Simulation summary

[r²SCAN+D3(BJ)] C34H28N4 (C2/m), at 1.5 GPa: distance from N to its farthest first-shell neighbor = 1.154 Å
[DFT (r2SCAN)] Ti4N3SO (Cm), +0.8% biaxial strain in the (001) plane: distance from N to its farthest first-shell neighbor = 2.223 Å, lattice strain Δd/d_0 of the (001) planes = -0.466 %
[r²SCAN+D3(BJ)] CH3N3O2Se (P-1), at 2 GPa: distance from N to its farthest first-shell neighbor = 1.229 Å, (V − V_0)/V_0 = -9.045 %
[r²SCAN+D3(BJ)] C10H16N4O4 (P21/c), at 2 GPa: distance from N to its farthest first-shell neighbor = 1.154 Å, (V − V_0)/V_0 = -8.132 %
[HSE06+D3] C10H8N2 (P21/c), at 4.5 GPa: distance from N to its farthest first-shell neighbor = 1.167 Å, (V − V_0)/V_0 = -20.35 %
[r²SCAN+D3(BJ)] GaAlNBi (Pmn21), +3.6% biaxial strain in the (010) plane: distance from N to its farthest first-shell neighbor = 2.025 Å, lattice strain Δd/d_0 of the (010) planes = -2.491 %
[HSE06+D3] C4H5NO4S (P-1), +4.5% biaxial strain in the (001) plane: distance from N to its farthest first-shell neighbor = 1.043 Å
[r²SCAN+D3(BJ)] C7H7NO3S (P-1), at 6 GPa: distance from N to its farthest first-shell neighbor = 1.230 Å, (V − V_0)/V_0 = -18.70 %